First-principles data

| Crystal | Space group | Case | Method | Remark | Result | measured |
|---|---|---|---|---|---|---|
| V3MoO6 | R3 | +2.4% uniaxial strain parallel to [0001] | DFT-PBE | doubtful | mean density of states in a window of roughly ±0.2 eV centred on EF 0.323 states/eV per atom; near-EF spin polarization 60.26 %; highest spin magnetic moment among all atomic sites 1.296 μ_B; E_strained − E_unstrained 3.645 meV/atom; uniaxial normal stress (compression negative) 5.309 GPa | - |
| YCuOTe | P3m1 | - | LAK | - | mean density of states in a window of roughly ±0.2 eV centred on EF 0.146 states/eV per atom | - |
| orthorhombic NiGe | - | -3.6% biaxial strain in (001), no Poisson relaxation | DFT-PBE | - | mean density of states in a window of roughly ±0.2 eV centred on EF 0.331 states/eV per atom; E_strained − E_unstrained 38.66 meV/atom; average in-plane stress (σxx + σyy)/2 (tensile > 0) -13.65 GPa | - |
| B2 MgAg | Pm-3m | - | DFT (LDA) | - | mean density of states in a window of roughly ±0.2 eV centred on EF 0.285 states/eV per atom; average Fermi velocity 12.90 10⁵ m/s | - |
| Ge2C3 | R-3m | - | AM05 | - | mean density of states in a window of roughly ±0.2 eV centred on EF 0.189 states/eV per atom | - |
| NiCuIn | P3m1 | - | DFT-PBE | - | mean density of states in a window of roughly ±0.2 eV centred on EF 0.507 states/eV per atom | - |
| Cr2Ga | I4/mmm | - | DFT (LDA) | - | mean density of states in a window of roughly ±0.2 eV centred on EF 0.867 states/eV per atom; average Fermi velocity 2.711 10⁵ m/s | - |
| NiAs-type CrSb | P63/mmc | - | DFT-PBE | - | mean density of states in a window of roughly ±0.2 eV centred on EF 0.563 states/eV per atom; average Fermi velocity 4.640 10⁵ m/s; near-EF spin polarization 30.72 %; highest spin magnetic moment among all atomic sites 2.843 μ_B | ordered moment 2.8 μB (NiAs type, for Cr, neutron diffraction) |
| ThGeSe | I4/mmm | - | AM05+SOC | doubtful | mean density of states in a window of roughly ±0.2 eV centred on EF 0.188 states/eV per atom | - |
| WSnSe4 | P3m1 | in the unit cell of WSnS4 | DFT-r2SCAN | - | mean density of states in a window of roughly ±0.2 eV centred on EF 0.184 states/eV per atom | - |
| TaWSe4 | P-6m2 | +2% uniaxial strain parallel to [11-20] | DFT (LDA) | - | mean density of states in a window of roughly ±0.2 eV centred on EF 0.442 states/eV per atom | - |
| ordered Ta0.5Nb0.5VSi2 | Pmmm | in the unit cell of TaZr2NbSi4 | DFT-PBEsol | - | mean density of states in a window of roughly ±0.2 eV centred on EF 0.740 states/eV per atom | - |